Calculated properties

Crystal & Space group & System & Theory & Remark & Ground-state charge of the core-segregated defect with E$_{F}$ at the middle of the band gap [e] & Thermodynamically stable defect charge state in bulk, midgap Fermi level [e] & Core-site defect level (+2/0) above bulk E$_{v}$ [eV] \\
\hline
SiC & P6$_{3}$mc & Sn on Si's site at the C core of the Frank partial of vacancy type, 4H, 1/4[0001] Burgers vector, ⟨11-20⟩ line, (0001) fault, lowest core configuration found, one defect per 12.3 Å of dislocation line & HSE06 on r²SCAN geometries & not checked against measurements & 0.00 & 0.00 & 1.02 \\